Calculated properties

[PBEsol] ScTiTa2O8 (space group P2): density of electronic states g(E) within roughly 0.4 eV on either side of the Fermi level = 0.354 states/eV per atom, near-E_F spin polarization = 67.76 %, highest spin magnetic moment among all atomic sites = 0.685 μ_B
[MS0] GaCr (space group #221), uniaxial strain ∥ [111]: -0.8%: net magnetization = 0.00 μB/atom
[GFN1-xTB (tight binding)] SnSi5 (space group #13): polycrystalline shear modulus in the Voigt-Reuss-Hill approximation = 39.39 GPa, polycrystalline Young's modulus (Hill) = 102.2 GPa, ν (Hill average) = 0.297, H_V (empirical estimate) = 5.947 GPa, polycrystalline longitudinal sound velocity = 6.656 km/s, polycrystalline transverse sound velocity = 3.575 km/s
[rVV10] C10H8BrNO2S (space group #2): mean atomic volume = 11.5 Å3/atom
[HSE06+D3] CaAt2 (space group #164), +2% biaxial strain parallel to (0001): calculated electronic band gap = 3.74 eV
[r2SCAN-L] SnGeSi6 (space group #82), +2.4% biaxial strain in (100), no Poisson relaxation: calculated electronic band gap = 0.65 eV
[PBEsol] In2BiLaO6 (space group #31): longest O bond length in the first coordination shell = 2.548 Å
[LDA] HfGeO4 (space group I-4m2): electron band mass = 0.51 m_e